First-principles data

- rhombohedral YTaC₂ (space group R3̄m), Hf_Ta, 1-in-7 replacement: DFT-PBE (remark: doubtful: it includes the strain energy of another functional's geometry) substitution energy -0.1 eV